Within r2SCAN, orthorhombic Cs2TaNbO6 [Pmm2, no. 25] (remark: doubtful: it includes the strain energy of another functional's geometry) is found to have a formation enthalpy of -2.77 eV atom⁻¹.
trigonal CsRbTiF6 [P3m1, no. 156] was studied in PET-MAD-S 1.6 (machine-learned potential), where its formation enthalpy equals -3.57 eV atom⁻¹.
Within PBE, monoclinic CsKCr4As4 [C2/m, no. 12] is found to have a formation enthalpy of -0.19 eV atom⁻¹.
trigonal CoPt2Ni2Si4 [P3m1, no. 156] was studied in SevenNet-0 (machine-learned potential), where its formation enthalpy equals -0.41 eV atom⁻¹.